* 2H-tungsten diselenide, Ru(i) defect, dopant-favourable growth limit, μ_Ru − μ_Ru(elemental) = 0 eV: r2SCAN+rVV10 with HSE06 band edges (remark: a lower state may be missing; not checked against measurements) formation energy E_f of the defect with charge +2 for a Fermi level at the top of the valence band 3.01 eV, formation energy E_f of the defect with charge +1 for a Fermi level at the top of the valence band 3.25 eV, formation energy E_f of the defect with charge 0 for a Fermi level at the top of the valence band 3.78 eV, formation energy E_f of the defect with charge -1 for a Fermi level at the top of the valence band 4.70 eV, formation energy E_f of the defect with charge -2 for a Fermi level at the top of the valence band 5.91 eV, formation energy with the Fermi level at midgap 3.78 eV
* CaNiGe2 (Cmcm), r2SCAN structure, axes c < a < b: HSE06 + Boltzmann transport with a constant mean free path (remark: the same calculation in r2SCAN missed its lab check; a component's sign depends on the scattering that is assumed) low-field ordinary Hall constant at 295 K for a field applied along the a direction (positive if hole-like) 3.27 ×10⁻¹⁰ m³/C, low-field Hall coefficient R0 for H ∥ b at T = 295 K 0.137 ×10⁻¹⁰ m³/C, RH (ordinary, B → 0, B ∥ c, T = 295 K, negative if electron-like) 1.40 ×10⁻¹⁰ m³/C, directional mean of the ordinary Hall coefficient for ωcτ ≪ 1 at 295 K (RH < 0 for electrons) 1.60 ×10⁻¹⁰ m³/C
* the aqueous cleavage of the Si-N bond of Si(OSiH3)2(NH2)-NHSiH3 (a cluster model of silicon oxynitride) by H3PO4, 3 further explicit waters, etchant at 1 mol/L, associative path: ωB97M-V/SMD//B3LYP-D4 (remark: this method missed its lab check) ΔE_elec of the reactant complex vs. separated reactants -61.7 kJ mol⁻¹, electronic energy of TS1 (Si–O bond formation) relative to the isolated reactants -60.4 kJ mol⁻¹, electronic energy of intermediate 1 (adduct) referenced to the infinitely separated reactants -96.2 kJ mol⁻¹, second-step (2 H transfers) transition-state electronic energy relative to the reactants at infinite separation -66.6 kJ mol⁻¹, Eel(INT2, adduct) − Eel(separated reactants) -105.1 kJ mol⁻¹, E_elec(TS3, Si–N cleavage) − ΣE_elec(isolated reactants) -82.5 kJ mol⁻¹
* wurtzite GaN with Mg on 25% of the cation sites and Ta on 12.5% of the cation sites, stress-free, one quasi-random Ga30Mg12Ta6N48 cell, uniform polarization reversal through the layered hexagonal structure: HSE06 on r2SCAN+rVV10 geometries computed bandgap energy (at the transition state) 2.34 eV
* clean (0001) surface of ruthenium, 1,2,4-triazole adsorbed, slab cell with a surface area of 1.01 nm²: optB88-vdW//r2SCAN+rVV10 (remark: not checked against measurements) energy of molecular adsorption, with negative values meaning bound -1.17 eV
* gas-phase reaction Ru(chd)(CO)2 + Si(OH)(NH2)3 → RuH(OSi(NH2)3)(chd)(CO)2, second reactant: a molecular model of a silanol on nitride; surface modeled: silicon nitride; chd: 1,3-cyclohexadiene: PW6B95-D3(BJ)//ωB97X-D3(BJ) (remark: not checked against measurements; the new group bends back onto the metal, which a surface may not allow) H(products) − H(reactants) at 298 K -36.0 kJ mol⁻¹
* elementary step CHCC* + * → CHC* + C* on Mo(111): harmonic transition-state theory on RPBE//rev-vdW-DF2 log10 of the forward rate constant in s⁻¹ at 200 °C 1.7, log10 of the forward rate constant in s⁻¹ at 300 °C 3.6, log10 of the forward rate constant in s⁻¹ at 400 °C 5.0, log10 of the backward rate constant in site⁻¹ s⁻¹ at 300 °C and unit coverages 2.6
* amorphous InGaZnO4 of low density (5.53 g/cm³), O atom (bonded to 2 In and 1 Zn at 1.79 to 2.12 Å), defect-free, quenched sample 3: LAK on r2SCAN geometries (remark: such values missed their lab check; a learned potential made the glass) ¹⁷O NMR quadrupolar coupling parameter C_Q 4.47 MHz
* gaseous Ta(O)Me2, name: dimethyloxotantalum: ωB97X-D3(BJ) R_Ta–O 1.708 Å, center–ligand internuclear distance R(Ta–C) 2.154 Å, angle between two Ta–C bonds 118 degrees, angle subtended at Ta by C and O 110 degrees
* substitutional Ti on Al sites at the (112)[1-10] symmetric tilt grain boundary of θ-phase CuAl2, 1 solute atom per 0.83 nm²: PBEsol (remark: not checked against measurements; the fracture surfaces are metastable) Rice-Wang change in work of separation per solute atom, solute left in its as-cleaved position (negative if embrittling) 1.62 eV
* wurtzite ZnO (P63mc), Cu on Zn's site next to Li on Zn's site, in its lowest form at each charge: DD-r2SCAN (remark: not checked against measurements) lowest eigenvalue of the elastic dipole tensor in charge state 0 (positive for lattice expansion) -4.3 eV, middle principal value of the elastic dipole tensor Pij at q = 0 (positive = expands the crystal) -4.2 eV, highest principal component of the elastic dipole tensor, P_max (charge state 0, positive for expansion of the host) -1.7 eV
* the gas-phase dissociation WOCl4(PMe3) → WCl4(PMe3) + O: PBE0-D3(BJ)//ωB97X-D3(BJ) (remark: not checked against measurements) bond dissociation energy at 0 K 5.35 eV
* H2S adsorbed at the bare (110) facet of GaAs, molecular adsorption, coverage 0.74 nm⁻²: r2SCAN+rVV10 shortest adsorbate–surface S–Ga distance 2.51 Å, largest change in S–H bond distance upon adsorption 0.029 Å
* HCl adsorbed on Si-terminated tetragonal MoSi2(112) precovered with 7.3 Si per nm², 1.24 nm² cell: rev-vdW-DF2 (remark: the search may have missed a lower arrangement of the layer) total net Bader charge summed over the adsorbate atoms -0.15 e, work-function difference between the surface with and without the adsorbate 0.17 eV, top harmonic vibrational frequency of the adsorbed species 1795 cm-1
* gas-phase ligand exchange Ti(N(CH3)2)4 + SiH2Cl2 → Ti(N(CH3)2)3Cl + SiH2ClN(CH3)2: r2SCAN-D4//ωB97X-D3(BJ) (remark: not checked against measurements) activation enthalpy ΔH‡ at 298 K for the singlet pathway from isolated reactants 3.4 kJ mol⁻¹
* gas-phase dissociation CF2=CFCH=CH2⁺ → CH2CHCCF2⁺ + F, parent molecule: 1,1,2-trifluoro-1,3-butadiene: ωB97M-V//ωB97X-D3(BJ) (remark: not checked against measurements) D(0 K) 4.58 eV
* perovskite SrTiO3 with 3 Ba for Sr in 4 formula units, lowest arrangement found, (111) film at -2% biaxial strain, space group Pm, pseudocubic axes a ≤ b ≤ c, single domain at 0 K and fixed strain: LDA (remark: the same calculation in r2SCAN+rVV10 missed its lab check; functionals disagree over twofold along one direction; functionals disagree on how polar it is; for one orientation of the dopants; the cell is polar, so this may be a frozen ferroelectric's response; omits the quantum motion that keeps real SrTiO3 non-polar) mean static dielectric constant ε0 283, out-of-plane static dielectric constant 335, static relative permittivity along the a axis 307, b-axis static dielectric constant 272, static relative permittivity along the c axis 272
* clean α-Al2O3(0001) surface, surface Al atom (bonded to 5 O; 0.7 Å below the adsorbate-free surface's top heavy atom) beside intact adsorbed MgCp2, adsorbate coverage of 0.73 per nm²: r2SCAN ΔSCF on r2SCAN+rVV10 geometries (remark: its lab check passed, but had no case like this; partly dissociated, with a bond stretched by over 18%) binding energy offset of the aluminum 2p3/2 photoemission peak from the substrate's own peak -0.17 eV, initial-state contribution to the substrate-referenced aluminum 2p3/2 binding-energy shift -0.35 eV, final-state relaxation term in BE(Al 2p3/2) − BE(substrate Al 2p3/2) 0.18 eV
* 4H-SiC (P63mc), Al on Si's site next to a vacancy of C, 4H polytype, charge -2, spin 1/2, on the hexagonal site of Si and the quasi-cubic site of C, about Cs symmetry, nucleus: C with 4 Si at 1.85 to 1.91 Å, 3.73 Å from the atom with the most spin, mean of 2 alike: HSE06 principal ¹³C hyperfine coupling constant of smallest magnitude 1.46 MHz, intermediate-magnitude principal value of the ¹³C hyperfine tensor 2.00 MHz, principal ¹³C hyperfine coupling constant of largest magnitude 4.79 MHz, core-polarization contribution to the ¹³C isotropic hyperfine coupling constant -0.98 MHz
* layered hexagonal (held flat) GaN with Zn on 12.5% of the cation sites and compensating vacancies on 4.17% of the N sites, stress-free, one quasi-random Ga42Zn6N46 cell: HSE06 on r2SCAN+rVV10 geometries (remark: this method missed its lab check) computed bandgap energy (counting any defect levels) 1.21 eV
* [MoO2(C6H5O2)(OH)(H2O)] (solvent: water), octahedral, singlet, ligand bound by 1 phenolic O and 1 phenolic OH, protonated at coordinated phenolic O; ligand, in any protonation state: catecholate: ωB97M-V/SMD//B3LYP-D4 with 12 explicit outer waters Σq_IAO(outer H2O) 0.23 e
* GeF(NH2)2 + F⁺ + 2e⁻ channel in the electron ionization of gas-phase GeF2(NH2)2: PBE0-D3(BJ)//ωB97X-D3(BJ) (remark: not checked against measurements) minimum energy thermochemically required for the reaction at 0 K 22.82 eV
* monoclinic (P21/c) Hf0.5Zr0.5O2 with Ce on 6.25% of the cation sites, clamped to the polar phase's (111) plane at +3% biaxial strain, in its own lowest orientation, one quasi-random Hf15Zr15Ce2O64 cell: r2SCAN+rVV10 mean Born charge of cerium 5.56 e, mean Born charge of hafnium 5.23 e, mean Born charge of zirconium 5.29 e, mean Born charge of oxygen -2.64 e
* gas-phase bond cleavage in IrF2⁻ yielding IrF + F⁻: ωB97M-V//ωB97X-D3(BJ) (remark: not checked against measurements) D(0 K) 4.08 eV
* Al,Si-codoped m-ZrO2 (P21/c), 12.5% Al and 6.25% Si per cation site, compensating V_O on 3.12% of O sites, fully relaxed Zr26Al4Si2O62 supercell, one special quasi-random structure: HSE06 (remark: not checked against measurements; the monoclinic phase is strongly distorted) min(apc, bpc, cpc) 5.092 Å, intermediate pseudocubic lattice constant 5.099 Å, longest pseudocubic axis 5.341 Å
* amorphous In-Zn-O with In:Zn = 1:5, O atom (bonded to 1 In and 2 Zn; 3.12 Å from the defect) at interstitial H (charge +1; as a hydroxyl; nearest metals Zn at 2.5 Å, Zn at 2.5 Å, Zn at 2.5 Å, Zn at 2.6 Å and Zn at 2.7 Å): LAK on r2SCAN geometries (remark: such values missed their lab check; a learned potential made the glass) ¹⁷O NMR quadrupolar coupling parameter C_Q 4.68 MHz
* amorphous mixed oxide of indium, gallium and zinc in the atomic proportions 5:1:3, O atom (neighbours Ga at 1.80 Å (which has 4 O), In at 2.16 Å (5 O), In at 2.18 Å (6 O); 3.27 Å from the defect) at an O vacancy (charge +1; the missing O was bonded to 3 In and 1 Zn; nearest metals Zn at 1.9 Å, In at 2.1 Å, In at 2.2 Å, In at 2.8 Å and Zn at 3.0 Å): HSE06 on r2SCAN geometries (remark: not checked against measurements; a learned potential made the glass; it may ionize in a larger cell; this form is never the stable one in HSE06) ¹⁷O isotropic hfcc -67.7 MHz, ¹⁷O hyperfine tensor eigenvalue closest to zero -60.3 MHz, ¹⁷O hyperfine tensor eigenvalue of second-largest magnitude -60.3 MHz, largest-magnitude principal component of the oxygen-17 hyperfine interaction -82.4 MHz
* elementary step CHCHCH* → C2H2* + CH* on the Ni/Si termination of NiSi(111) in the presence of 13.0 preadsorbed Si atoms/nm², lateral cell area: 1.16 nm²: optB88-vdW//rev-vdW-DF2 (remark: the same calculation in rev-vdW-DF2 missed its lab check on clean surfaces' barriers) reaction barrier measured from the adsorbed reactant 1.71 eV, reverse Ea relative to isolated adsorbed products 1.43 eV, ΔETS relative to the clean surface (gas-phase reference for both) 0.26 eV
* hafnium oxide (Pca21), S(O)–V(O), lowest-energy state along the hop path: HSE06 (remark: a rival form or path lies close; not checked against measurements) defect relaxation volume in charge state +2 at EF = E_VBM 13.0 Å^3, Ω_rel for q = +2 with EF at the conduction-band minimum 15.8 Å^3
* β-Si3N4(0001) terminated with 6.0 NH2/nm² and 6.0 NH/nm², etch step F2(g) → 2 F (near the surface, with no covalent bond to it), with none of the surface's bonds parted (the first reaction of F2 near the Si-N back bond of (*N)2SiF2; once the site has reacted with 1 HF; the site also has a dative bond to *NH2), A = 1.50 nm² per surface cell: r2SCAN+rVV10 (remark: this method missed its lab check on barriers; another bond may react more easily; no saddle was found) barrier height measured from the initial state of the reaction path 0.00 eV
* amorphous In-Ga-Zn oxide (In:Ga:Zn = 2:1:1), O atom (bonded to 2 In and 1 Zn at 1.93 to 2.21 Å), defect-free, quenched sample 3: r2SCAN with semicore states (remark: such values missed their lab check; a learned potential made the glass) ¹⁷O NMR quadrupolar coupling parameter C_Q 1.89 MHz
* SiH3I on the Si-terminated C49-TiSi2(021) surface (a < c < b): detailed balance with unit sticking on rev-vdW-DF2 (remark: this method missed its lab check on binding energies; some starts fell apart, so it may be short-lived) log10 k_des (s⁻¹) at 200 °C 12.6, log10 k_des (s⁻¹) at 300 °C 13.1, log10 k_des (s⁻¹) at 400 °C 13.5